* monoclinic lanthanum tantalate: B3LYP computed largest E<sub>g</sub> near the Fermi energy 5.283 eV, computed E<sub>LUMO</sub> − E<sub>HOMO</sub> 5.283 eV
* rhombohedral CuBiSeTe (R-3m), atomically thin sheet, 2-layer stack: HSE06+D3 EA 4.46 eV
* tetragonal CaAu<sub>4</sub>Ag<sub>2</sub> (I4/mmm), (101) surface plane, 12.8-Å-thick slab: r2SCAN-L WF 4.51 eV
* alpha-PbO2-type calcium chloride: HSE06 computed largest E<sub>g</sub> near the Fermi energy 7.055 eV, computed E<sub>LUMO</sub> − E<sub>HOMO</sub> 7.055 eV [observed: CaCl2 (Pnnm): band gap = 10.5 eV (single crystal, XPS and quantum yield)]
* Al4TeSeS2 (Cm): r2SCAN+D3(BJ) median photon energy of the optical transitions 5.631 eV
* orthorhombic ScMnGe (Pnma): r2SCAN (remark: not the ground state) N(E) within ~0.4 eV of E<sub>F</sub> 0.628 states/eV per atom, spin polarization P close to the Fermi level -34.09 %, highest spin moment of any atom 3.836 μ_B
* tetragonal ZrPt<sub>6</sub>Al (P4/mmm): PBEsol N(E) within ~0.4 eV of E<sub>F</sub> 0.448 states/eV per atom
* tetragonal HfRh<sub>2</sub>Ga (I4/mmm), neutral V<sub>Hf</sub>, 32-atom supercell: r2SCAN mean outward relaxation of the nearest neighbours around the defect -0.052 Å, displacement d<sub>max</sub> of the most displaced host atom 0.121 Å
* tetragonal MnFe<sub>5</sub>Ni<sub>4</sub> (P4/mmm): MEAM (force field) arithmetic mean of the Voigt and Reuss shear moduli 62.00 GPa, aggregate Young's modulus Y (VRH) 166.1 GPa, elastic stiffness coefficient c<sub>11</sub> 299.8 GPa, elastic stiffness coefficient c<sub>12</sub> 86.15 GPa, elastic stiffness coefficient c<sub>13</sub> 129.7 GPa, elastic stiffness coefficient c<sub>33</sub> 266.2 GPa
* Ag<sub>2</sub>SnSe<sub>3</sub>, film with its surfaces parallel to the (010) planes, around 13 Å thick, {110} surface in the parent cubic setting, substitutional S on the outermost Se sites: PBEsol computed E<sub>g</sub> 0.00 eV
* CaGa4 (I4/mmm), Sr substituting for Ca, 1 in 9: BEEF-vdW (remark: doubtful: it includes the strain energy of another functional's geometry) energy of substitution -0.32 eV
* tetragonal Pd<sub>4</sub>Au<sub>4</sub>Bi (I4/mmm), (110) surface plane, 12.3-Å-thick slab: PBEsol N(E) within ~0.2 eV of E<sub>F</sub> 0.377 states/eV per atom